DFT (r2SCAN) gives CaRh2 (Fd-3m) (remark: the magnetic order is undecided) a net magnetization of 0.15 μ_B/atom.